DFT results

* CdTlSb [Pnma]: r2SCAN+rVV10 magnetization M 0.00 μB per atom
* K2PdSe2 [Immm]: r2SCAN magnetization M 0.00 μB per atom
* BaCd3O4 [I-42m]: r2SCAN+rVV10 magnetization M 0.00 μB per atom
* CoBeSi [P4/nmm]: r2SCAN magnetization M 0.00 μB per atom
* BaMg2Si2 [I4/mmm]: r2SCAN magnetization M 0.00 μB per atom
* Ba2PtIrN2 [P4_2/mnm]: r2SCAN (remark: the magnetic order is undecided) magnetization M 0.04 μB per atom
* ZrSnO4 [Pmn2_1]: r2SCAN+rVV10 magnetization M 0.00 μB per atom
* Y2ScGa6 [P6/mmm]: r2SCAN magnetization M 0.00 μB per atom
* LaZrZn2 [P4/mmm]: r2SCAN magnetization M 0.00 μB per atom
* Li2Cd2Zn [P4/m]: r2SCAN magnetization M 0.00 μB per atom
* Na2TlAgBr4 [P4/mmm]: r2SCAN magnetization M 0.00 μB per atom
* Cs2SrI4 [I4/mmm]: r2SCAN+rVV10 magnetization M 0.00 μB per atom
* NaGe2H2(OH) [R-3m]: r2SCAN+rVV10 magnetization M 0.00 μB per atom
* manganese monosilicide [P4/mmm]: r2SCAN magnetization M 0.00 μB per atom; vs experimental value: MnSi (phase not stated): saturation moment per atom 0.2 μB (spontaneous moment from magnetization)
* silver bifluoride [P4/mmm]: r2SCAN+D4 magnetization M 0.00 μB per atom
* BaHgGe2Se6 [P1]: r2SCAN magnetization M 0.00 μB per atom